Q: What does DFT-HSE06 give for Zr3Ti2Zn (#123)?
A: The D(E) averaged from about 0.2 eV below to about 0.2 eV above E_F is 0.929 states/eV per atom.

Task: estimate the rev-vdW-DF2 result for SrZnSn3 (#107).
Answer: enthalpy of formation -0.28 eV/atom